Compound, Symmetry, System, Functional, Remark, ΔE_sub [eV]
La2Pd4AgSb3, C222, "As_Sb (5-fold site), 1 out of 9", HSE06, -, -0.01
Ca2RuIrSn4, Amm2, "Hf_Ca (next to 3 Ir and 10 Sn), 1 out of 8", PET-MAD-S 1.6 (machine-learned potential), -, 1.06
M'-LuTaO4, P2/c, "V substituting for Ta, 1 in 4", r²SCAN, -, 2.25
La2MnIr3Si4, C222, "As_Si (site 3 of 3), 1 out of 12", HSE06, doubtful, -0.42